Calculated properties

Compound, Case, Method, Remark, "Electron affinity E_vac − EC (bulk EC, surface with positive bound polarization charge) [eV]", Eea relative to the bulk conduction-band edge (negatively polarised face) [eV]
"freestanding ZrO2 membrane with (101) faces and 8 cation layers, derived from the polar oIII polymorph (Pca2_1)", "P ∥ c, 3 H2O(ads) per face, 37 Å² cell", r2SCAN+rVV10, not checked against measurements; it may have no barrier to the lower form; sensitive to the arrangement of H; only metastable; the k-mesh can miss a band edge, 0.75, 3.24
"freestanding HfO2 membrane with (101) faces and 8 cation layers, derived from the polar oIII polymorph (Pca2_1)", "polar axis c, in-plane lattice relaxed, with areas as cut, with 1 × (OH⁻ added on the positive face and H⁺ added on the negative face) per 36 Å² cell", r2SCAN+rVV10, not checked against measurements; sensitive to the arrangement of H; the k-mesh can miss a band edge, 1.38, 1.37